First-principles data

Task: estimate the DFT-r2SCAN result for the (0001) surface of Zr3Au2N2 (R-3m) (slab: large).
Answer: F adsorption energy (r2SCAN) -0.29 eV

Q: What does DFT-r2SCAN give for a tetragonal Zr$_8$N$_5$(100) slab (P$\bar{4}$m2)?
A: The F adsorption energy (r2SCAN) is -2.83 eV.

Task: estimate the DFT-r2SCAN result for a tetragonal AlMn$_2$Si(112) slab (I4/mmm).
Answer: F adsorption energy (r2SCAN) -1.48 eV

Q: What does DFT-r2SCAN give for a hexagonal GaFe(0001) slab (P6/mmm)?
A: The F adsorption energy (r2SCAN) is -1.15 eV.

Task: estimate the DFT-r2SCAN result for the (110) surface of MoB (I41/amd) (slab: large).
Answer: F adsorption energy (r2SCAN) -0.85 eV

Q: What does DFT-r2SCAN give for the (0001) surface of TiAg (P-3m1)?
A: The F adsorption energy (r2SCAN) is -0.50 eV.

Task: estimate the DFT-r2SCAN result for the (10-1) surface of AgCu3O4 (P2/m) (slab: large).
Answer: F adsorption energy (r2SCAN) 0.01 eV